* uncovered, distorted (100) face of TaN in its cubic phase, O atom (bonded to H and C, and to Ta of the surface) of intact adsorbed EtOH, surface concentration Γ = 0.65 nm⁻²: r2SCAN ΔSCF on r2SCAN+rVV10 geometries (remark: not checked against measurements; the thin slab distorts; the surface is metastable, as it has a lower form; the slab is probably too thin, so it may be 0.4 eV off) core-level O 1s binding-energy shift (relative to O bonded to H and C in gaseous EtOH, after adding the adsorbate-free surface's work function) -0.90 eV, initial-state part of the O 1s shift (relative to O bonded to H and C in gaseous EtOH, after adding the adsorbate-free surface's work function) 2.03 eV, final-state (screening) part of the O 1s shift (relative to O bonded to H and C in gaseous EtOH, after adding the adsorbate-free surface's work function) -2.93 eV
* gas-phase dissociative ionization e⁻ + TiCl3(OMe) → TiCl2(OMe) + Cl⁺ + 2 e⁻: ωB97M-V//ωB97X-D3(BJ) (remark: not checked against measurements) thermochemical threshold energy at 0 K 16.77 eV
* OH/H-terminated Si(100)-(2×1) (one of each per dimer, all OH on the same side of the dimer row), F atom (in F4S, which has no bond to the surface; bonded to S; accepting an H bond from O; one of 2 alike) of reacted SF6 (split into F4S (with no bond to the surface) and 2 × F (on Si)), surface concentration Γ = 0.85 nm⁻²: HSE06 ΔSCF on r2SCAN+rVV10 geometries (remark: not checked against measurements; other products may be lower) core-level F 1s binding-energy shift (relative to F bonded to S in gaseous SF6) -5.07 eV
* D022 Pd3Ta (No. 139): RPBE + Boltzmann transport (remark: the same calculation in r2SCAN missed its lab check) phonon-limited resistivity at 673 K (along a) 23.2 μΩ cm, phonon-limited resistivity at 673 K (along c) 33.7 μΩ cm, phonon-limited resistivity at 673 K (averaged over directions) 25.9 μΩ cm
* antimony-doped GaN, rocksalt phase, doping level 8.33% of cation sites, zero stress, one Ga44Sb4N48 special quasirandom structure (SQS): r2SCAN+rVV10 volume per cation site 19.79 Å³
* SiC (P63mc), double Shockley stacking fault (6,2) on (0001), 4H polytype, Zhdanov numbers counted towards the Si face, under 3% compressive strain along the plane's normal, counting the work against that constant stress: HSE06 on r2SCAN geometries (remark: not checked against measurements) fault energy -6.2 mJ/m²
* Al0.67Sc0.33N:Ga (8.33 cat%), layered hexagonal structure with the layers fixed flat, Al28Sc16Ga4N48 SQS supercell, one configuration, coherent with wurtzite (0001) at -3% biaxial strain: r²SCAN (remark: not checked against measurements) lattice constant a 3.170 Å, lattice constant c 4.773 Å
* non-crystalline SiO2 on the (-201) plane of beta-phase Ga2O3, model's 59 O atoms bonded to two Si in the amorphous SiO2 in a stack: PBEsol on HSE06 geometries (remark: atoms' shifts narrowly missed their lab check; one small model of the interface; includes this model's interface dipole) mean initial-state O 1s binding-energy shift (relative to the mean line inside the β-Ga2O3) -0.14 eV, lowest initial-state O 1s binding-energy shift (relative to the mean line inside the β-Ga2O3) -0.62 eV, highest initial-state O 1s binding-energy shift (relative to the mean line inside the β-Ga2O3) 0.36 eV
* gaseous BH, name: boron monohydride: CCSD(T)//ωB97X-D3(BJ) vertical ionization energy 9.78 eV, adiabatic ionization energy 9.78 eV
* pair of neutral Xe and Cs atoms in vacuum, lowest-energy electronic solution found, interaction potential in units of the bare nucleus–nucleus Coulomb energy: scalar-relativistic r2SCAN (remark: not checked against measurements) screening function (0.8 Å apart) 0.0155, screening function (0.9 Å apart) 0.0114, screening function (1 Å apart) 0.00843, screening function (1.1 Å apart) 0.00643, screening function (1.2 Å apart) 0.00501, screening function (1.3 Å apart) 0.00395
* an isolated pair of neutral I and W atoms, lowest electronic state found, classical scattering by the repulsive part of the potential, by centre-of-mass energy: scalar-relativistic CCSD(T) (remark: not checked against measurements) momentum-transfer cross section (at 100 eV) 5.87 Å², momentum-transfer cross section (at 300 eV) 3.77 Å², momentum-transfer cross section (at 1000 eV) 2.14 Å²
* a-In–Ga–Zn–O with cation ratio In:Ga:Zn = 4:2:3, In atom (bonded to 6 O; 3.24 Å from the defect) at interstitial H (charge -1; as H on metal; nearest metals Zn at 1.6 Å, Zn at 2.0 Å, Ga at 2.5 Å, In at 3.2 Å and In at 3.2 Å): HSE06 on r2SCAN geometries (remark: such values missed their lab check, which had only other elements; a learned potential made the glass; usually not the lowest form at this charge) quadrupole coupling C_Q of ¹¹⁵In 114 MHz